{"compound": "V_O with 2 added H near the m-HfO2(001)/a-SiO2 interface", "system": "1.5 Å from interface 1 in m-HfO2", "method": "HISS", "remark": "one site in one model; a metastable level in HSE06; the passivant doesn't stay bonded at the defect; its depth differs with its charge; the same calculation in HSE06 missed its lab check", "transition level above valence band of monoclinic HfO2 (+3/+2) [eV]": 1.85}